| formula | space group | case | functional | remark | result |
|---|---|---|---|---|---|
| interstitial B near the interface of Si4O5N2 on Si(001) | - | 0.5 Å into the amorphous Si4O5N2 from interface 2, bonded to 1 O + 2 Si at charge +1, bonded to 1 N + 1 O + 1 Si at charge -1 | TASK | one site in one model; includes a wider rearrangement of the stack; its depth differs with its charge; the same calculation in HSE06 missed its lab check | transition level above valence band of Si (+1/-1) 0.92 eV |
| surface reaction CH3CH2CHC_ads → CH3CHCHC_ads + H_ads on CoSi2(110), Co/Si termination | - | - | RPBE//rev-vdW-DF2 | not checked against measurements | reaction energy (each species adsorbed separately) 0.62 eV |
| amorphous In-Zn mixed oxide with a molar In-to-Zn ratio of 1:1 | - | Zn atom (bonded to 4 O; 2.41 Å from the defect) at an O vacancy with one H 3.4 Å away (charge -1; as H on metal; the missing O was bonded to 3 In and 1 Zn; the metals nearest to the vacant site are Zn at 1.6 Å, In at 1.9 Å, In at 1.9 Å, In at 2.8 Å and In at 3.4 Å) | DFT (r2SCAN) | such values missed their lab check; a learned potential made the glass; it may ionize in a larger cell; metals trap two of the electrons, and in HSE06 such forms are almost never as stable as charge +1 | quadrupole coupling C_Q of ⁶⁷Zn -18.9 MHz; field-gradient asymmetry η 0.39 |
| beta-Ga2O3 | C2/m | Ca on Ga's site next to interstitial H, charge +1, spin 1/2, on the Ga site with 6 O at a mean 2.00 Å, about C1 symmetry, nucleus: O with 2 Ga at 1.90 to 2.07 Å and 1 Ca at 2.31 Å, with the most spin | r²SCAN on HSE06 geometries | in a test radical the isotropic part was over 25% off the all-electron value | isotropic ¹⁷O hyperfine coupling a -91.3 MHz; axial ¹⁷O hyperfine coupling b (A∥ = a + 2b) -107 MHz |
| amorphous In2O3 (a-In2O3) | - | O atom (bonded to 3 In; 3.37 Å from the defect) at an O vacancy holding one H (charge +1; as H on metal; the missing O was bonded to 4 In; nearest metals In at 2.0 Å, In at 2.4 Å, In at 2.5 Å, In at 2.6 Å and In at 3.4 Å) | LAK on r²SCAN geometries | such values missed their lab check; a learned potential made the glass | quadrupole coupling C_Q of ¹⁷O 3.74 MHz |
| aqueous species Cr(C2H6NO)(H2O)4²⁺ | - | octahedral, quartet, ligand bound by 1 alcohol O and 1 amine N; ligand, in any protonation state: ethanolamine | ωB97M-V/SMD//B3LYP-D4 with no outer waters | - | HOMO energy -9.647 eV; LUMO energy (may be a diffuse state) 0.337 eV; continuum solvation energy -911.0 kJ/mol; dipole moment (about the center of mass) 9.18 D |
| O vacancy with 2 N in place of 2 O beside it near the interface of amorphous Al2O3 on bixbyite In2O3(001) | - | 0.0 Å deep in bixbyite-phase In2O3, relative to interface 1 | hybrid DFT (HSE06) | one site in one model; involves a charge at which two N have bonded as N2 or its anion; this method missed its lab check | isotropic In-115 hyperfine coupling of the atom with the most spin (charge state +5) 4970.8 MHz |
| c-silicon | - | Pt_{Si}-O_{i} associate, μ_tot(q = +1) = 1 μB, μ_tot(q = 0) = 0 μB | DD-r²SCAN | - | transition level above valence band (+1/0) 0.11 eV; transition level below conduction band (+1/0) 1.04 eV |
| O3 adsorbed on Ru(10-15) already carrying 8.9 O adatoms per square nanometre | - | lateral cell area: 1.35 nm² | rev-vdW-DF2 | this method missed its lab check on clean surfaces; an adsorbed state may be short-lived; it may split as it lands; the search may have missed a lower arrangement of the layer | adsorption energy (negative if bound) -2.57 eV; change in adsorption energy from the clean surface (positive if weaker) 1.43 eV |
| O vacancy with two H inside, in amorphous InGaZnO (cation ratio In:Ga:Zn = 3:1:2) | - | - | HISS | a learned potential made the glass; not checked against measurements | standard deviation over sites of the transition level (+2/0) 0.20 eV |
| amorphous multicomponent oxide with In, Ga and Zn cations in a mole ratio of 2:1:3 | - | Zn atom (bonded to 5 O; to 4 O without the defect; 3.46 Å from the defect) at interstitial H (charge +1; as a hydroxyl; nearest metals Zn at 2.3 Å, Zn at 2.5 Å, Zn at 2.5 Å, Zn at 2.6 Å and Ga at 2.8 Å) | LAK on r²SCAN geometries | such values missed their lab check; a learned potential made the glass; the sign means little, as η is near 1 | quadrupole coupling C_Q of ⁶⁷Zn -11.4 MHz |
| NH2NH adsorbed on Rh(211) already carrying 5.6 Cl adatoms per square nanometre | - | lateral cell area: 1.07 nm² | rev-vdW-DF2 | - | net Bader charge on the adsorbate -0.04 e; work function change on adsorption -0.47 eV; highest harmonic wavenumber of the adsorbate 3322 cm-1 |
| amorphous multicomponent oxide with In, Ga and Zn cations in a mole ratio of 1:1:4 | - | O atom (bonded to 2 In and 2 Zn; 3.14 Å from the defect) at an O vacancy (charge +2; the missing O was bonded to 2 In and 2 Zn; nearest metals Zn at 2.2 Å, Zn at 2.2 Å, Ga at 2.7 Å, In at 2.8 Å and In at 2.9 Å) | HSE06 on r²SCAN geometries | such values missed their lab check; a learned potential made the glass; the sign means little, as η is near 1 | quadrupole coupling C_Q of ¹⁷O 3.57 MHz |
| O vacancy decorated with 2 H atoms near the amorphous La2O3/amorphous SiO2 interface | - | 1.8 Å deep in a-La2O3, measured from interface 1 | TASK | one site in one model; shallow levels aren't counted; the passivant doesn't stay bonded at the defect; the defect moves or rebonds away from this site; includes a wider rearrangement of the stack; a stable charge may be missing; its depth differs with its charge | stable charge with the Fermi level at the VBM of amorphous La2O3 4 e; stable charge with the Fermi level at the CBM of amorphous La2O3 0.00 e |
| α-germanium | - | In_{Ge}-S_{Ge} associate, lowest-energy structure taken separately for each charge | DFT (r2SCAN) | - | relaxation volume (charge 0) 14.9 Å³; slope of the formation energy with tensile biaxial strain in the (001) plane (charge 0) -87 meV/%; slope of the formation energy with tensile strain under uniaxial stress along [110] (charge 0, minimum over orientations) -64 meV/%; slope of the formation energy with tensile strain under uniaxial stress along [110] (charge 0, maximum over orientations) -21 meV/% |
| InGaZnO4 | P2/m | interstitial O next to interstitial O, with its cations ordered, net spin 1 μB at charge +1 and 0 μB at charge 0 | hybrid DFT (HSE06) | one charge is never the lowest (negative U); the pair isn't bound at some charges; one vibration describes it poorly; from an extrapolated curve; such values missed their lab check | Huang Rhys factor (charge +1, from the geometry of charge 0) 45 |
| gas-phase protolysis Pt(CH3)2(cod) + PH3 → Pt(CH3)(PH2)(cod) + CH4 | - | cod: 1,5-cyclooctadiene | ωB97M-V//ωB97X-D3(BJ) | this method missed its lab check on transition metals' reaction enthalpies | reaction enthalpy at 298 K -86.4 kJ/mol; Gibbs energy of reaction at 100 °C and 1 bar -83.3 kJ/mol; Gibbs energy of reaction at 200 °C and 1 bar -82.3 kJ/mol; Gibbs energy of reaction at 300 °C and 1 bar -81.3 kJ/mol; Gibbs energy of reaction at 400 °C and 1 bar -80.2 kJ/mol |
| OH-terminated anatase TiO2(001) (4.7 terminal OH nm⁻²) | - | Hf atom (bonded to 4 Br, and to 4 O of the surface) of intact adsorbed HfBr4, adsorbed at a surface density of 0.78 × 10¹⁴ per cm² | PBEsol ΔSCF on r²SCAN+rVV10 geometries | its lab check passed, but had no case like this; the real surface's full reconstruction is left out; its calibration, in a metal, may not carry over; less sure for a transition metal in a compound | core-level Hf 4f7/2 binding energy (from the vacuum level of the adsorbate-free surface, calibrated to one measured line) 21.93 eV |
| Os2Al3 | I4/mmm | O_{i}-V_{Al} associate, V_Al on the 2a site | DFT (r2SCAN) | not checked against measurements; a lower pair with a displaced host atom isn't counted; only metastable, as the same atoms are lower as a pair | formation energy relative to that of O's most stable site (extreme Os-rich limit, where a native defect costs no energy) 2.71 eV; formation energy relative to that of O's most stable site (extreme Al-rich limit, where a native defect costs no energy) 5.34 eV; formation energy relative to that of O's most stable site (chemical potentials midway between their two extremes) 4.03 eV |
| the gas-phase oxidative addition Pt(CH3)2(cod) + H2S → PtH(CH3)2(cod)(SH) | - | cod: 1,5-cyclooctadiene | r²SCAN-D4//ωB97X-D3(BJ) | the same calculation in ωB97M-V missed its lab check on activation energies; part of the path wasn't followed, so the barrier may be higher | activation enthalpy at 298 K (from separated reactants, singlet path) 81.0 kJ/mol |
| monoclinic zirconium oxide | P21/c | C_{O}-Ga_{Zr} associate, q = 0, S = 1/2, 3-fold coordinated O site with a mean Zr–O distance of 2.09 Å, approximate C1 symmetry | r²SCAN on HSE06 geometries | this charge is never the stable one | net spin on all the C atoms 0.72 electrons; net spin on all the Ga atoms 0.00 electrons; net spin on all the O atoms 0.22 electrons; net spin on all the Zr atoms 0.06 electrons |
| α-quartz GeO2 | P3121 | Mg on Ge's site, charge +1, spin 3/2, about C2 symmetry, nucleus: O with 1 Ge at 1.75 Å and 1 Mg at 1.90 Å, 3.06 Å from the atom with the most spin, mean of 2 alike | PBEsol on HSE06 geometries | a lower, rearranged state exists; the ground state is unsure | isotropic ¹⁷O hyperfine coupling a -4.85 MHz; axial ¹⁷O hyperfine coupling b (A∥ = a + 2b) -21.4 MHz; quadrupole coupling eQVzz/h of ¹⁷O 6.80 MHz; net spin on the atom (in its Voronoi cell) 0.480 electrons |
| amorphous In-Zn mixed oxide with a molar In-to-Zn ratio of 1:3 | - | O atom (bonded to 2 In and 2 Zn; 3.23 Å from the defect) at an O vacancy holding one H (charge -1; as H on metal; the missing O was bonded to 1 In and 3 Zn; nearest metals Zn at 1.9 Å, Zn at 2.1 Å, Zn at 2.1 Å, In at 2.2 Å and Zn at 3.1 Å) | LAK on r²SCAN geometries | such values missed their lab check; a learned potential made the glass; it may ionize in a larger cell; metals trap two of the electrons, and in HSE06 such forms are almost never as stable as charge +1 | quadrupole coupling C_Q of ¹⁷O -1.67 MHz |
| amorphous multicomponent oxide with In, Ga and Zn cations in a mole ratio of 1:3:6 | - | O atom (bonded to 1 In and 2 Zn; 2.98 Å from the defect) at interstitial H (charge -1; as H on metal; nearest metals Zn at 1.7 Å, Zn at 1.7 Å, Zn at 3.1 Å, Zn at 3.1 Å and Zn at 3.3 Å) | LAK on r²SCAN geometries | such values missed their lab check; a learned potential made the glass; usually not the lowest form at this charge | quadrupole coupling C_Q of ¹⁷O 3.98 MHz |